Simulation summary

crystal & system & method & remark & segregation energy from an interstitial site in bulk Ru (negative if bound) [eV] \\
\hline
C at the (11-24)[1-100] symmetric tilt grain boundary in hcp Ru & most stable interstitial site, one solute atom per 0.65 nm² & DFT-r2SCAN & this method missed its lab check & -1.43 \\